Within transition-state theory on r2SCAN+rVV10, the reaction Si-H + H2O → Si-OH + H2 of one molecule with one Si-H bond in hydrogenated amorphous silicon, with 10% H (modelled as H12Si108) (at one 1.5 Å bond picked for a low product, with the attacked Si bonded to 1 H and 3 Si, and the leaving H to 1 Si) (remark: not checked against measurements; a learned potential made the glass; may be several orders of magnitude too high; no tunnelling or back reaction) is found to have a log10(k/s⁻¹) at 25 °C, with the molecule already next to the bond of -10.1. Within ωB97M-V without VV10//ωB97X-D3(BJ), gaseous TiHF2 (name: difluorohydridotitanium) (remark: not checked against measurements) is found to have a mean static electronic polarisability of 5.64 Å^3. Within r2SCAN + T-matrix and Boltzmann transport, the point defect Si_Ga in GaN (q = +1, w/o free-carrier scattering, directional avg.) (remark: this method missed its lab check on dopants that give free carriers; the defect's scattering is probably a little low) is found to have a k_L (300 K, defect conc. 1e17 cm⁻³) of 240 W m-1 K-1, a lattice thermal conductivity at 300 K for a defect concentration of 1 × 10¹⁸ cm⁻³ of 238 W m-1 K-1, a lattice thermal conductivity at 300 K for a defect concentration of 1 × 10¹⁹ cm⁻³ of 222 W m-1 K-1, a κ_ph (T = 300 K, N_def = 1 × 10²⁰ cm⁻³) of 162 W m-1 K-1 and a lattice part of the thermal conductivity at 300 K with 1 × 10²¹ defects per cm³ of 78.5 W m-1 K-1. Within one-shot HSE06 on r2SCAN+rVV10 orbitals and geometries, the 5-cation-layer unsupported (110) slab of polar Pmn2_1 HfO2 (top and bottom surfaces each with 2 H2O added per 47 Å², Miller indices of the 3.4 × 5.1 × 3.8 Å cell) (remark: not checked against measurements) is found to have an energy measured from the monoclinic (P21/c) bulk and a reservoir of free H2O at 0 K of 244.7 meV per cation and a bulk energy of the parent phase with respect to monoclinic P21/c bulk of 136.2 meV per cation. the reaction NiOBr(g) → NiBr(g) + O(g) was studied in PBE0-D3(BJ)//ωB97X-D3(BJ) (remark: not checked against measurements; the double hybrid and the other functionals disagree), where its ΔE_diss(0 K) equals 3.39 eV. The etch step (*Si)(*SiF)SiF2 + HF(g) → (*Si)SiF3 + *SiHF (HF breaking the Si-Si chain bond; once the site has reacted with 1 F2) on F-covered Si(110) with one adatom bound to each topmost Si (1.25 nm² surface cell) was studied in transition-state theory on HSE06-D3(BJ)//r2SCAN+rVV10 with a CCSD(T) cluster correction (remark: r2SCAN+rVV10 missed its lab check on barriers), where its log10 of the elementary-step rate per free surface site in s⁻¹ from the gas at p = 1 Torr and T = 25 °C equals -24.2, its log10 of the elementary-step rate per free surface site in s⁻¹ from the gas at p = 1 Torr and T = 250 °C equals -12.7, its log10 of the elementary-step rate per free surface site in s⁻¹ from the gas at p = 1 Torr and T = 600 °C equals -6.5, its log10(k/s⁻¹) for barrier crossing from the adsorbed state at 25 °C equals -17.9 and its log10(k/s⁻¹) for barrier crossing from the adsorbed state at 250 °C equals -5.2. Within RPBE on r2SCAN geometries, random bcc W0.75Mo0.25 at a shear displacement of b/2 on the (110) plane (b = 1/2[1-11]) (without solute segregation) (remark: not checked against measurements) is found to have a generalised stacking fault energy of 1631 mJ/m². An O atom (bonded to 2 In and 1 Ga; 3.79 Å from the defect) at interstitial H (charge -1; as H on metal; nearest metals In at 1.8 Å, Ga at 3.0 Å, Ga at 3.0 Å, In at 3.0 Å and Zn at 3.1 Å) in reduced-density amorphous InGaZnO4 (ρ = 4.75 g cm⁻³) was studied in r²SCAN (remark: not checked against measurements; a learned potential made the glass; usually not the lowest form at this charge; without the cell's charged background, about 0.2 eV higher per unit of positive charge; with the core hole its sign may differ), where its initial-state O 1s binding energy relative to the average for oxygen in the defect-free film equals -0.15 eV and its defect-induced initial-state shift in the O 1s binding energy of the same atom equals -0.04 eV. Within rev-vdW-DF2, the formation of surface-bound cyclopentadienyl and SiI3 from adsorbed cyclo[CH(SiI3)CHCHCHCH] on the Si termination of tetragonal MoSi2(112) is found to have a d(Si–C) at the transition state for the bond being cleaved of 2.73 Å, an imaginary frequency of the transition state (magnitude, rigid slab) of 32 cm⁻¹, a net QTAIM charge on the adsorbate in the transition state of -0.95 e and a ΔZPE‡ (forward) of -0.08 eV. Within RPBE, W/Mo(110) (single adatom) (remark: the same calculation in r2SCAN+rVV10 missed its lab check on metal adatoms) is found to have an adatom binding energy relative to the free atom (negative = bound) of -6.059 eV. Within rev-vdW-DF2, cyclo[CH(SiCl3)CHCHCHCH] adsorbed on Si-terminated C49-TiSi2(021) (axes a < c < b) (remark: this method missed its lab check on binding energies) is found to have a harmonic Gibbs free energy of adsorption at 10 Pa and 200 °C of 0.30 eV, a harmonic Gibbs free energy of adsorption at 10 Pa and 300 °C of 0.61 eV and a harmonic Gibbs free energy of adsorption at 10 Pa and 400 °C of 0.91 eV. Within B3LYP-D4/C-PCM, the cleavage of the Si–O bond by aqueous H2PO4⁻ in the Si(OSiH3)(OH)2-OSiH3 cluster model of SiO2 (3 extra explicit H2O, [etchant] = 1 M, associative pathway) (remark: this method missed its lab check) is found to have a free energy rise between the two structures that determine the ωB97M-V barrier (25 °C) of 59.8 kJ mol⁻¹.